## orthorhombic Pt2Ga in Pmma, no. 51, structure optimized with r2SCAN, axes chosen so that a > c > b
GGA-PBEsol results
Sharvin conductance per unit area through the (111) plane: 0.147 ×10¹⁵ S/m²

## orthorhombic Au2PbP2 in Cmcm, no. 63, r2SCAN-relaxed structure, a < c < b
GGA-PBEsol results
Sharvin conductance per unit area through the (111) plane: 0.509 ×10¹⁵ S/m²